Calculated properties

At the DFT (r2SCAN) level, vacancy-ordered double perovskite cesium tellurium bromide in #225 shows a total magnetic moment per atom of 0.00 μB/atom. At the HSEsol level, the thallium barium copper selenide Tl₂BaCu₂Se₅ in #17 shows a total magnetic moment per atom of 0.00 μB/atom. At the DFT (r2SCAN) level, calcium hexaborate in #6 shows a total magnetic moment per atom of 0.00 μB/atom. According to LAK, the potassium magnesium zinc phosphide KMg₂Zn₂P₃ in #166 has a total magnetic moment per atom of 0.00 μB/atom. At the DFT (r2SCAN) level, GdIr4Zn in P-6m2 shows a total magnetic moment per atom of 1.14 μB/atom. At the r2SCAN+D4 level, the yttrium zirconium chloride YZrCl₇ in #146 shows a total magnetic moment per atom of 0.00 μB/atom. According to DFT (PBE), orthorhombic potassium thioantimonate has a total magnetic moment per atom of 0.00 μB/atom. According to r2SCAN+U, silver nickelate in #12 has a total magnetic moment per atom of 0.25 μB/atom. According to r2SCAN+rVV10, Bi in I4/mcm has a total magnetic moment per atom of 0.00 μB/atom. At the DFT (PBE) level, rubidium tetrafluoroaluminate in #180 shows a total magnetic moment per atom of 0.00 μB/atom. At the DFT (r2SCAN) level, the rubidium sodium gold telluride RbNa₂Au₃Te₃ in #167 shows a total magnetic moment per atom of 0.00 μB/atom. At the DFT (PBE) level, SrZrMoO6 in P21212 shows a total magnetic moment per atom of 0.00 μB/atom.